First-principles data

LDA predicts that tetragonal CoCu2Sr2O2Se2 (No. 139) has an average DOS within approximately ±0.2 eV of the Fermi level of 0.522 states/eV per atom, a DOS spin polarization near EF of -76.54 % and a largest atomic spin magnetic moment of 1.800 μB.

DD-RSH-CAM predicts that HfSiO4 (F-43m) (-1.2% uniaxial strain along [110]) has a computed lowest direct band-gap energy E_dir of 9.492 eV.

mBJ gives wolframite-type gallium tantalate (+3% isotropic strain within the (001) plane) a computed lowest direct band-gap energy E_dir of 5.205 eV.

r²SCAN predicts that orthorhombic CuCaO2 (No. 65) (+1.5% uniaxial strain parallel to [001]) has an a of 5.385 angstrom, a cell parameter along the b axis of 11.00 angstrom, a cell length c of 3.196 angstrom, a crystallographic density Dx of 4.757 g/cm3, an average nearest-neighbor distance of 2.061 angstrom and a shortest bond length from O to its first coordination sphere of 1.930 angstrom.

LDA predicts that tetragonal SnCdTe2 (No. 123) (in the PbSnTe2 lattice) has a Debye temperature from elastic constants of 188.1 K.

HSE gives orthorhombic scandium(III) sulfide (No. 70) (-1.6% uniaxial strain parallel to [001]) an a of 7.462 angstrom, a cell parameter along the b axis of 10.43 angstrom, a cell length c of 21.73 angstrom, a crystallographic density Dx of 2.923 g/cm3, an average nearest-neighbor distance of 2.554 angstrom and a shortest bond length from Sc to its first coordination sphere of 2.551 angstrom. In the lab, unstrained Sc2S3 (orthorhombic, Fddd) shows a density of 2.91 g/cm³ (298 K).

GGA-PBEsol predicts that cubic Zn7Ru (No. 225) (+2% strain along [001], no Poisson relaxation) (remark: doubtful) has an energy relative to the unstrained structure of 2.770 meV/atom.

rMS-RPBEl predicts that hexagonal ZnMn3C2 (No. 194) (FM) has an average DOS within approximately ±0.4 eV of the Fermi level of 0.474 states/eV per atom, a DOS spin polarization near EF of -25.76 % and a largest atomic spin magnetic moment of 2.297 μB.

r²SCAN predicts that tetragonal GaMnSc (No. 129) (remark: doubtful) has an elastic stiffness constant C44 of 54.22 GPa, an orbital magnetic moment of the most magnetic element of 0.007 μB and a Poisson's ratio from the Hill-averaged bulk and shear moduli of 0.259.

GGA-PBEsol gives monoclinic Y2SrS4 (No. 10) a computed lowest direct band-gap energy E_dir of 1.431 eV. In the lab, Y2SrS4 (orthorhombic, Pnma) shows a band gap of 3.1 eV.

r²SCAN gives cubic YAG (No. 230) (in the Y3Fe5O12 lattice) an average nearest-neighbor distance of 1.910 angstrom and a mean radius of the first coordination shell around the aluminum site of 1.897 angstrom.

HSE06+D3(BJ) predicts that monoclinic SnGe3P4 (No. 12) has a computed E_gap of 0.26 eV.